DFT results

1. Si28B6P4O75 glass (a borophosphosilicate with Si, B and P in the atomic proportions 14:3:2), reaction P-O + HCl → P-Cl + H-O of one molecule with one P-O bond, at the saddle point for cleavage of one representative 1.57 Å bond between the attacked P, bound to 4 O, and the leaving O, bridging 1 P and 1 Si at 123°: r2SCAN+rVV10 (remark: the glass is a bond-switching model) imaginary-mode wavenumber with the rest of the host held rigid 50 cm^-1, P···O separation of the attacked centre and the leaving atom 1.85 angstrom, internuclear distance r between the attacked phosphorus and the chlorine of the attacking molecule 2.65 angstrom, internuclear distance r from the transferred H to the Cl of the attacking molecule 1.74 angstrom, O···H distance (leaving atom to transferred atom) 1.05 angstrom
2. amorphous SiOC (9 at.% C, no H, modeled as Si42C10O64), reaction Si-O + HBr → Si-Br + H-O of one molecule with one Si-O bond, at the TS of a reactive Si–O bond of 1.67 Å, one chosen for a low product, attacked Si bound to 4 O, leaving O bound to 2 Si, angle 133° to the bond: r2SCAN+rVV10 (remark: the glass is a bond-switching model) imaginary-mode wavenumber with the rest of the host held rigid 109 cm^-1, Si···O separation of the attacked centre and the leaving atom 1.84 angstrom, internuclear distance r between the attacked silicon and the bromine of the attacking molecule 2.92 angstrom, internuclear distance r from the transferred H to the Br of the attacking molecule 1.75 angstrom, O···H distance (leaving atom to transferred atom) 1.14 angstrom
3. InGaZnO4 in the amorphous state, reaction Zn-O + NH3 → Zn-NH2 + H-O of one molecule with one Zn-O bond, at one 1.97 Å bond picked as typical, with the attacked Zn bonded to 5 O, and the leaving O to 1 Ga, 1 Zn and 1 In at angles of 99° and 126° to the bond, at the transition state: r2SCAN+rVV10 (remark: a learned potential made the glass; other bonds change too; the attacked bond doesn't fully break) imaginary-mode wavenumber with the rest of the host held rigid 353 cm^-1, Zn···O separation of the attacked centre and the leaving atom 2.03 angstrom, internuclear distance r between the attacked zinc and the nitrogen of the attacking molecule 2.56 angstrom, internuclear distance r from the transferred H to the N of the attacking molecule 1.53 angstrom, O···H distance (leaving atom to transferred atom) 1.09 angstrom
4. LaAlO3 in the amorphous state, reaction La-O + H2 → La-H + H-O of one molecule with one La-O bond, at one 2.79 Å bond picked for a low transition state, with the attacked La bonded to 6 O, and the leaving O to 4 La at angles of 87°, 127° and 130° to the bond, at the transition state: r2SCAN+rVV10 (remark: a learned potential made the glass; the attacked bond doesn't fully break) imaginary-mode wavenumber with the rest of the host held rigid 437 cm^-1, La···O separation of the attacked centre and the leaving atom 2.97 angstrom, distance from the molecule-derived attacking H to the attacked La site 2.70 angstrom, H–H separation between the attacking and transferring atoms of the molecule 0.88 angstrom, O···H distance (leaving atom to transferred atom) 1.43 angstrom
5. Si2N2O in the amorphous state, reaction Si-O + H2S → Si-SH + H-O of one molecule with one Si-O bond, transition state for one representative 1.61 Å bond, attacked Si coordinated to 1 O and 3 N, leaving O coordinated to 2 Si at 163° to that bond: r2SCAN+rVV10 (remark: a learned potential made the glass; other bonds change too; the highest of 2 saddles; a higher saddle may lie on the way) imaginary-mode wavenumber with the rest of the host held rigid 30 cm^-1, Si···O separation of the attacked centre and the leaving atom 2.71 angstrom, internuclear distance r between the attacked silicon and the sulfur of the attacking molecule 2.15 angstrom, internuclear distance r from the transferred H to the S of the attacking molecule 3.53 angstrom, O···H distance (leaving atom to transferred atom) 0.97 angstrom
6. GeS2 in the amorphous state, reaction S-S + HCl → S-Cl + H-S of one molecule with one S-S bond, at one 2.06 Å bond picked as typical, with the attacked S bonded to 1 S and 1 Ge, and the leaving S to 1 S and 1 Ge at an angle of 94° to the bond, at the transition state: r2SCAN+rVV10 (remark: a learned potential made the glass) imaginary-mode wavenumber with the rest of the host held rigid 74 cm^-1, internuclear distance r(S–S), attacked atom to leaving atom 2.13 angstrom, internuclear distance r between the attacked sulfur and the chlorine of the attacking molecule 2.50 angstrom, internuclear distance r from the transferred H to the Cl of the attacking molecule 3.67 angstrom, S···H distance (leaving atom to transferred atom) 1.36 angstrom
7. Zn2SiO4 in the amorphous state, reaction Zn-O + H2 → Zn-H + H-O of one molecule with one Zn-O bond, site: 1.87 Å Zn–O bond (typical), attacked Zn CN 4 (O), leaving O with 1 Si and 2 Zn neighbours at 111° and 127° to the bond, transition state: r2SCAN+rVV10 (remark: a learned potential made the glass; reducing the cations instead may be far more favourable) imaginary-mode wavenumber with the rest of the host held rigid 711 cm^-1, Zn···O separation of the attacked centre and the leaving atom 2.29 angstrom, distance from the molecule-derived attacking H to the attacked Zn site 1.64 angstrom, H–H separation between the attacking and transferring atoms of the molecule 1.03 angstrom, O···H distance (leaving atom to transferred atom) 1.20 angstrom
8. a-SiC:H with 42 at.% H (modeled as Si40C44H60), reaction Si-Si + CH3OH → Si-OCH3 + H-Si of one molecule with one Si-Si bond, at one 2.39 Å bond picked for a low transition state, with the attacked Si bonded to 2 C and 2 Si, and the leaving Si to 1 H, 2 C and 1 Si at angles of 98°, 116° and 116° to the bond, at the transition state: r2SCAN+rVV10 (remark: the glass is a bond-switching model) imaginary-mode wavenumber with the rest of the host held rigid 589 cm^-1, internuclear distance r(Si–Si), attacked atom to leaving atom 2.95 angstrom, internuclear distance r between the attacked silicon and the oxygen of the attacking molecule 1.92 angstrom, internuclear distance r from the transferred H to the O of the attacking molecule 1.10 angstrom, Si···H distance (leaving atom to transferred atom) 1.94 angstrom
9. a-Si:H with 10 at.% H (H12Si108 model), reaction Si-Si + H2S → Si-SH + H-Si of one molecule with one Si-Si bond, at one 2.29 Å bond picked as typical, with the attacked Si bonded to 1 H and 3 Si, and the leaving Si to 4 Si at angles of 103°, 113° and 123° to the bond, at the transition state: r2SCAN+rVV10 (remark: a learned potential made the glass; the attacked bond doesn't fully break) imaginary-mode wavenumber with the rest of the host held rigid 871 cm^-1, internuclear distance r(Si–Si), attacked atom to leaving atom 2.31 angstrom, internuclear distance r between the attacked silicon and the sulfur of the attacking molecule 2.52 angstrom, internuclear distance r from the transferred H to the S of the attacking molecule 1.88 angstrom, Si···H distance (leaving atom to transferred atom) 1.81 angstrom
10. silicon-rich a-SiN:H ([H] = 13 at.%, cell composition Si52N56H16), reaction Si-N + HBr → Si-Br + H-N of one molecule with one Si-N bond, at one 1.74 Å bond picked for a low transition state and for a low product, with the attacked Si bonded to 2 N and 2 Si, and the leaving N to 1 H and 2 Si at angles of 113° and 138° to the bond, at the transition state: r2SCAN+rVV10 (remark: the glass is a bond-switching model; the attacked bond doesn't fully break) imaginary-mode wavenumber with the rest of the host held rigid 426 cm^-1, Si···N separation of the attacked centre and the leaving atom 1.81 angstrom, internuclear distance r between the attacked silicon and the bromine of the attacking molecule 3.31 angstrom, internuclear distance r from the transferred H to the Br of the attacking molecule 1.59 angstrom, N···H distance (leaving atom to transferred atom) 1.55 angstrom
11. amorphous La2Si2O7, reaction Si-O + H2 → Si-H + H-O of one molecule with one Si-O bond, at one 1.61 Å bond picked as typical, with the attacked Si bonded to 4 O, and the leaving O to 1 Si and 2 La at angles of 100° and 143° to the bond, at the transition state: r2SCAN+rVV10 (remark: a learned potential made the glass; the attacked bond doesn't fully break) imaginary-mode wavenumber with the rest of the host held rigid 1114 cm^-1, Si···O separation of the attacked centre and the leaving atom 1.71 angstrom, distance from the molecule-derived attacking H to the attacked Si site 1.74 angstrom, H–H separation between the attacking and transferring atoms of the molecule 1.16 angstrom, O···H distance (leaving atom to transferred atom) 1.15 angstrom
12. hydrogenated a-SiCN containing 21 atom % H (Si46N32C26H28 supercell), reaction Si-N + HCl → Si-Cl + H-N of one molecule with one Si-N bond, at one 1.71 Å bond picked for a low transition state and as typical, with the attacked Si bonded to 1 H and 3 N, and the leaving N to 1 H and 2 Si at angles of 92° and 131° to the bond, at the transition state: r2SCAN+rVV10 (remark: the glass is a bond-switching model; the highest of 2 saddles; the attacked bond doesn't fully break) imaginary-mode wavenumber with the rest of the host held rigid 381 cm^-1, Si···N separation of the attacked centre and the leaving atom 1.77 angstrom, internuclear distance r between the attacked silicon and the chlorine of the attacking molecule 3.49 angstrom, internuclear distance r from the transferred H to the Cl of the attacking molecule 1.46 angstrom, N···H distance (leaving atom to transferred atom) 1.48 angstrom